CoGeF$_{6}$ (R$\bar{3}$); r2SCAN+U; shear modulus: 34.2 GPa; Young's modulus: 77.6 GPa; Poisson ratio: 0.14; density: 4.29 g/cm³; hydrostatic bulk modulus: 31.2 GPa; universal anisotropy index: 3.2
Ga$_{2}$MnSc$_{3}$ (Cmmm); r²SCAN; mean interband ε2 from 800 to 2500 nm: 19
MgYLa$_{2}$C (P4/mmm); r²SCAN (remark: metallic, and in good metals electrons carry most of the heat); bulk over shear modulus: 1.57; longitudinal sound speed: 4.61 km/s; transverse sound speed: 2.71 km/s; mean sound speed: 3.00 km/s; Debye temperature: 293 K; minimum lattice thermal conductivity: 0.60 W/(m K)
Sn$_{3}$GaPd$_{4}$Ca$_{2}$ (P$\bar{4}$m2); r²SCAN; elastic constant (C11): 104 GPa; elastic constant (C12): 59.4 GPa; elastic constant (C13): 90.0 GPa; elastic constant (C33): 116 GPa; elastic constant (C44): 19.7 GPa; elastic constant (C66): 17.9 GPa
trigonal LiMgMoF6 (#163); r2SCAN+U; field gradient Vzz (Li): -0.073 ×10²¹ V/m²; field gradient's asymmetry (Li): 0.00; quadrupole coupling size (Li): 0.071 MHz; highest NQR line (Li): 0.035 MHz; field gradient Vzz (Mg): 0.128 ×10²¹ V/m²; field gradient's asymmetry (Mg): 0.00
NiCr(PO4)2 (P1); r2SCAN+U shifted to the HSE06 gap; refractive index at long wavelengths: 2.40; electronic permittivity: 5.78; refractive index at 589 nm: 1.66; birefringence at long wavelengths: 0.408; birefringence at 589 nm: 0.173; onset of direct absorption at 1 per μm: 0.97 eV
FeNiAg$_{2}$F$_{7}$ (Imma); r2SCAN+U; site moments (Ni): -1.73 μB; site moments (Fe): 4.06 μB
Np$_{2}$NaRbBr$_{8}$ (P$\bar{1}$); r2SCAN+rVV10; energy above hull: 98 meV/atom; cohesive energy: 3.82 eV/atom; density: 4.66 g/cm³; formation energy with spin-orbit coupling: -1.810 eV/atom